First-principles data

As2 Li2 Mg1 Zn1 [I-42d, No. 122], H_i by the study of a defect in HSE06 (with r2SCAN's lattice and size correction) → HSE06 donor charge transition level below the conduction band minimum 0.79 eV, defect acceptor ionization energy E_A − E_V calculated with HSE06 0.98 eV, deepest defect energy level above the VBM or below the CBM, whichever is closer (DFT-HSE06) 0.79 eV, HSE06 defect formation energy of interstitial hydrogen in the +1 charge state (Fermi level at the VBM, H2 gas reservoir) 1.09 eV